Task: estimate the RPBE result for the (114) surface of MnPd12Bi3 (space group P4/mmm).
Answer: ΔE_COOH* (RPBE) -0.60 eV, ΔE_HCOO* (RPBE) -0.86 eV and ΔE_COOH* − ΔE_HCOO* calculated with RPBE 0.25 eV